Simulation summary

With RPBE, we obtain for an added Sn atom in CoSi2 in Fm-3m (having taken the site of one Si, which it pushed off) (remark: not checked against measurements; a lower pair with a displaced host atom isn't counted) a formation energy relative to the most stable Sn site in the extreme Co-rich limit, where a native defect has zero formation energy of 1.57 eV, a formation energy relative to the most stable Sn site in the extreme Si-rich limit, where a native defect has zero formation energy of 1.12 eV and an E_f − E_f,min for Sn sites at mid-range chemical potentials of 1.34 eV.